Calculated properties

DFT (r2SCAN) gives the polar Pca2₁ phase of HfO2 with 3.12 cat.% Al and H on 1.56% of anion sites (zero stress, one Hf31AlO63H special quasirandom structure (SQS)) (remark: not checked against measurements) an average high-frequency dielectric constant ε∞ of 4.69.
hybrid DFT (HSE06) gives monoclinic P21/c Hf0.75Zr0.25O2 with 6.25% cation-site Al doping and 1.56% of O sites vacant for charge compensation (zero stress, one Hf23Zr7Al2O63 special quasirandom structure (SQS)) (remark: not checked against measurements) an average high-frequency dielectric constant ε∞ of 4.23.
DFT (r2SCAN) gives the polar Pca2₁ phase of HfO2 with 3.12 cat.% Y and H on 1.56% of anion sites (zero stress, one Hf31YO63H special quasirandom structure (SQS)) (remark: not checked against measurements) an average high-frequency dielectric constant ε∞ of 4.69.
r²SCAN+rVV10 predicts that the tetragonal (P42/nmc) phase of Hf0.75Zr0.25O2 doped with Gd on 6.25% of cation sites, with 1.56% of the O sites vacant for charge compensation (zero stress, one Hf23Zr7Gd2O63 special quasirandom structure (SQS)) (remark: not checked against measurements) has an average high-frequency dielectric constant ε∞ of 4.81.
DFT (r2SCAN) gives the tetragonal (P42/nmc) phase of HfO2 doped with La on 12.5% of cation sites, with 3.12% of the O sites vacant for charge compensation (+2% biaxial strain relative to the polar phase's (001) plane, lowest-energy orientation for this phase, one Hf28La4O62 SQS cell) (remark: not checked against measurements; the tetragonal cell is distorted, and is tetragonal only on average) an average high-frequency dielectric constant ε∞ of 4.58.
DFT (r2SCAN) predicts that Pca2₁ HfO2 with La on 6.25% and W on 3.12% of the cation sites (zero stress, one Hf29La2WO64 special quasirandom structure (SQS)) (remark: not checked against measurements) has an average high-frequency dielectric constant ε∞ of 4.77.
r²SCAN+rVV10 predicts that m-Hf0.5Zr0.5O2 (space group P21/c) with substitutional Al at 6.25% of cation sites and H at 3.12% of anion sites (zero stress, one Hf15Zr15Al2O62H2 special quasirandom structure (SQS)) (remark: not checked against measurements) has an average high-frequency dielectric constant ε∞ of 4.66.
r²SCAN+rVV10 gives m-phase ZrO2 (P21/c) containing barium at 3.12% and tungsten at 3.12% of all cations (zero stress, one Zr30BaWO64 special quasirandom structure (SQS)) (remark: not checked against measurements) an average high-frequency dielectric constant ε∞ of 4.98.
DFT (PBEsol) gives polar orthorhombic (Pca21) HfO2 with Se on 3.12% of the anion sites (stress-free, Hf32O62Se2 cell) (remark: not checked against measurements) an average high-frequency dielectric constant ε∞ of 5.47.
hybrid DFT (HSE06) gives Pca2₁ ZrO2 with Ge on 3.12% and Sn on 3.12% of the cation sites (zero stress, one Zr30GeSnO64 special quasirandom structure (SQS)) (remark: not checked against measurements) an average high-frequency dielectric constant ε∞ of 4.64.
r²SCAN+rVV10 gives monoclinic (P21/c) Hf0.5Zr0.5O2 with Sc on 9.38% of the cation sites and V on 9.38% of the cation sites (stress-free, one quasi-random Hf13Zr13Sc3V3O64 cell) (remark: not checked against measurements) an average high-frequency dielectric constant ε∞ of 5.03.
DFT (r2SCAN) gives the polar Pca2₁ phase of Hf0.5Zr0.5O2 with 6.25 cat.% La and Cl on 3.12% of anion sites (zero stress, one Hf15Zr15La2O62Cl2 special quasirandom structure (SQS)) (remark: not checked against measurements) an average high-frequency dielectric constant ε∞ of 4.90.
DFT (PBEsol) predicts that t-phase (P42/nmc) Hf0.5Zr0.5O2 with Sr dopants on 3.12% of cation sites and both compensating (1.56%) and uncompensated (3.12%) vacancies on the O sublattice (zero stress, one Zr16Hf15SrO61 special quasirandom structure (SQS)) (remark: not checked against measurements; the tetragonal cell is distorted, and is tetragonal only on average) has an average high-frequency dielectric constant ε∞ of 5.86.
r²SCAN+rVV10 predicts that m-Hf0.5Zr0.5O2 (space group P21/c) with substitutional Y at 6.25% of cation sites and H at 3.12% of anion sites (zero stress, one Hf15Zr15Y2O62H2 special quasirandom structure (SQS)) (remark: not checked against measurements) has an average high-frequency dielectric constant ε∞ of 4.68.